Calculated properties

Crystal, Symmetry, Theory, Result
monoclinic scandium iridium germanide (Sc2IrGe2), No. 12, DFT-r2SCAN, Sc 3d PDOS per atom integrated over occupied states 1.8; band center ε_3d − E_F of occupied Sc states -2.22 eV; Ir 5d PDOS per atom integrated over occupied states 8.1; band center ε_5d − E_F of occupied Ir states -3.15 eV; Ge 4s PDOS per atom integrated over occupied states 1.4; band center ε_4s − E_F of occupied Ge states -9.30 eV
cubic intermetallic LaYMgIn, No. 216, DFT-r2SCAN, electronic DOS at the Fermi energy 0.71 per eV per atom
monoclinic Ni3TiP4O16, No. 6, r²SCAN+U, ⟨q_Bader⟩(Ni) 1.51 e; ⟨q_Bader⟩(Ti) 2.45 e; ⟨q_Bader⟩(P) 3.87 e; ⟨q_Bader⟩(O) -1.40 e
Sr2PtAgIn4, Amm2, DFT-r2SCAN, Pt 5d PDOS per atom integrated over occupied states 9.2; band center ε_5d − E_F of occupied Pt states -3.13 eV; Ag 4d PDOS per atom integrated over occupied states 9.8; band center ε_4d − E_F of occupied Ag states -5.39 eV; In 5s PDOS per atom integrated over occupied states 1.3; band center ε_5s − E_F of occupied In states -5.52 eV
monoclinic cesium barium neptunium oxide (Cs2Ba2NpO6), No. 12, r²SCAN+U, magnitude of the spin contribution to the neptunium magnetic moment in the presence of SOC 0.99 μ_B; total spin moment (SOC included) 0.95 μB per formula unit
cubic intermetallic RuIrZnGa, No. 216, DFT-r2SCAN, reflectivity at 450 nm 41 %; reflectivity at 550 nm 36 %; reflectivity at 633 nm 39 %; reflectivity at 650 nm 45 %
orthorhombic intermetallic Ag3Au13, No. 38, DFT-r2SCAN, orbital-resolved DOS at E_F for Ag 4d (eV⁻¹ per Ag atom) 0.039; orbital-resolved DOS at E_F for Au 5d (eV⁻¹ per Au atom) 0.076
ScHfAu2Ga2, P-6m2, DFT-r2SCAN, calculated band gap with SOC 0.00 eV